r2SCAN gives tetragonal intermetallic Mn5FeCo4 (P4/mmm, No. 123) a shear modulus of 97 GPa and a Young's modulus E of 244 GPa.
r2SCAN gives hexagonal intermetallic Pt3In2 (P63/mmc, No. 194) a shear modulus of 64 GPa and a Young's modulus E of 166 GPa.
r2SCAN+rVV10 gives orthorhombic P3N3Br3F3 (Cmc21, No. 36) a shear modulus of 6 GPa and a Young's modulus E of 16 GPa.
r2SCAN+U predicts that monoclinic K3FeO3 (potassium iron oxide) (C2/m, No. 12) has a shear modulus of 19 GPa and a Young's modulus E of 49 GPa.
r2SCAN+rVV10 gives LiBi2Cl7 (P-1) a shear modulus of 9 GPa and a Young's modulus E of 22 GPa.
r2SCAN predicts that tetragonal intermetallic Fe5Pt4 (I4/mmm, No. 139) has a shear modulus of 64 GPa and a Young's modulus E of 175 GPa.
r2SCAN predicts that tetragonal Be2SeS (P-4m2, No. 115) has a shear modulus of 63 GPa and a Young's modulus E of 153 GPa.
r2SCAN predicts that tetragonal intermetallic MnCo8 (I4/mmm, No. 139) has a shear modulus of 81 GPa and a Young's modulus E of 214 GPa.